DFT results

r2SCAN meta-GGA gives tetragonal ScSbO₄ (I4₁md, tetragonal) an avg. Bader charge (Sc) of 2.16 e, an avg. Bader charge (Sb) of 3.09 e and an avg. Bader charge (O) of -1.31 e. r2SCAN+rVV10 gives BaTe (Pm-3m) an avg. Bader charge (Ba) of 1.38 e and an avg. Bader charge (Te) of -1.38 e. r2SCAN+U gives orthorhombic KPuIrO₆ (Imma, orthorhombic) an avg. Bader charge (K) of 0.92 e, an avg. Bader charge (Pu) of 2.68 e, an avg. Bader charge (Ir) of 2.20 e and an avg. Bader charge (O) of -0.97 e. r2SCAN+rVV10 gives monoclinic SrIn₂Cl₈ (P2/c, monoclinic) an avg. Bader charge (Sr) of 1.65 e, an avg. Bader charge (In) of 1.69 e and an avg. Bader charge (Cl) of -0.63 e. r2SCAN meta-GGA predicts that ZrTiN (C2/m) has an avg. Bader charge (Zr) of 0.91 e, an avg. Bader charge (Ti) of 1.01 e and an avg. Bader charge (N) of -1.92 e. r2SCAN meta-GGA gives orthorhombic V₂Co₃Ga (Cmmm, orthorhombic) an avg. Bader charge (V) of 0.99 e, an avg. Bader charge (Co) of -0.69 e and an avg. Bader charge (Ga) of 0.08 e. r2SCAN+rVV10 predicts that triclinic BaCaSn₂Cl₈ (P1̄, triclinic) has an avg. Bader charge (Ba) of 1.63 e, an avg. Bader charge (Ca) of 1.61 e, an avg. Bader charge (Sn) of 1.35 e and an avg. Bader charge (Cl) of -0.74 e. r2SCAN meta-GGA predicts that monoclinic Ta₂CoRhGe₂ (Pm, monoclinic) has an avg. Bader charge (Ta) of 1.44 e, an avg. Bader charge (Co) of -0.92 e, an avg. Bader charge (Rh) of -1.31 e and an avg. Bader charge (Ge) of -0.33 e. r2SCAN meta-GGA predicts that tetragonal Ti₄ZnAl₁₁ (P4mm, tetragonal) has an avg. Bader charge (Ti) of 0.92 e, an avg. Bader charge (Zn) of -0.79 e and an avg. Bader charge (Al) of -0.26 e. r2SCAN meta-GGA predicts that tetragonal Hf₄CoRh₃ (I4/mmm, tetragonal) has an avg. Bader charge (Hf) of 1.56 e, an avg. Bader charge (Co) of -0.95 e and an avg. Bader charge (Rh) of -1.76 e. r2SCAN+rVV10 gives triclinic C₁₆H₈F₄I₂N₂O₂ (P1̄, triclinic) an avg. Bader charge (C) of 0.24 e, an avg. Bader charge (H) of 0.12 e, an avg. Bader charge (O) of -0.64 e, an avg. Bader charge (N) of -0.70 e, an avg. Bader charge (I) of 0.31 e and an avg. Bader charge (F) of -0.68 e. r2SCAN meta-GGA predicts that tetragonal CaGaSi (I4₁md, tetragonal) has an avg. Bader charge (Ca) of 1.37 e, an avg. Bader charge (Ga) of -0.48 e and an avg. Bader charge (Si) of -0.89 e. r2SCAN+rVV10 predicts that Y2GeSe4 (Fd-3m) has an avg. Bader charge (Y) of 1.95 e, an avg. Bader charge (Ge) of 0.82 e and an avg. Bader charge (Se) of -1.18 e. r2SCAN+U predicts that tetragonal Tl₂NpF₆ (P4₂/mnm, tetragonal) has an avg. Bader charge (Tl) of 0.91 e, an avg. Bader charge (Np) of 2.78 e and an avg. Bader charge (F) of -0.77 e. r2SCAN meta-GGA gives monoclinic Mg₅Si₂O₈F₂ (P2₁/c, monoclinic) an avg. Bader charge (Mg) of 1.77 e, an avg. Bader charge (Si) of 3.30 e, an avg. Bader charge (O) of -1.70 e and an avg. Bader charge (F) of -0.91 e. r2SCAN meta-GGA gives orthorhombic BiRh(SeO₃)₃ (P2₁2₁2₁, orthorhombic) an avg. Bader charge (Bi) of 2.09 e, an avg. Bader charge (Rh) of 1.47 e, an avg. Bader charge (Se) of 2.07 e and an avg. Bader charge (O) of -1.09 e. r2SCAN meta-GGA gives hexagonal Y₂Mg₆Zr (P6/mmm, hexagonal) an avg. Bader charge (Y) of 0.42 e and an avg. Bader charge (Zr) of -3.70 e. r2SCAN meta-GGA gives Ni4GaAl3 (R3) an avg. Bader charge (Ni) of -1.46 e, an avg. Bader charge (Ga) of 0.16 e and an avg. Bader charge (Al) of 1.89 e. r2SCAN meta-GGA gives tetragonal VNi₂Pt (I4/mmm, tetragonal) an avg. Bader charge (V) of 1.27 e, an avg. Bader charge (Ni) of -0.11 e and an avg. Bader charge (Pt) of -1.04 e. r2SCAN+U+rVV10 gives monoclinic CoPtCl₆ (C2/c, monoclinic) an avg. Bader charge (Co) of 1.26 e, an avg. Bader charge (Pt) of 1.07 e and an avg. Bader charge (Cl) of -0.39 e. r2SCAN+U gives tetragonal Cr₂PaTiO₈ (I4̄m2, tetragonal) an avg. Bader charge (Cr) of 1.89 e, an avg. Bader charge (Pa) of 3.04 e, an avg. Bader charge (Ti) of 2.42 e and an avg. Bader charge (O) of -1.15 e. r2SCAN meta-GGA gives cubic BaIn₄F₁₂ (Im3̄m, cubic) an avg. Bader charge (Ba) of 1.74 e, an avg. Bader charge (In) of 1.96 e and an avg. Bader charge (F) of -0.80 e. r2SCAN meta-GGA predicts that Ag5Au6Ga (Immm) has an avg. Bader charge (Ag) of 0.21 e, an avg. Bader charge (Au) of -0.29 e and an avg. Bader charge (Ga) of 0.70 e. r2SCAN+U gives trigonal CsCe₂Br₆ (P3̄1m, trigonal) an avg. Bader charge (Cs) of 0.89 e, an avg. Bader charge (Ce) of 1.82 e and an avg. Bader charge (Br) of -0.75 e.